SnPbTe$_{2}$ [R-3m, #166] by HSE06 with spin-orbit coupling where it matters, averaged at 300 K, over all directions -> ⟨m$_{h}$*⟩ (HSE06) 0.04 m_0; vs experiment: Pb0.50Sn0.50Te (alloy, NaCl type, Fm-3m): hole mass = 0.385 m_e (4.5e+20 carriers per cm³, 77 K, susceptibility mass, p-type, Drude fit, infrared reflectivity)
(100)-oriented monoclinic lanthanum orthotantalate surface by band alignment in G0W0 (on r2SCAN's bands) -> G0W0 ionization potential 7.31 eV, G0W0 electron affinity of the most stable surface 1.83 eV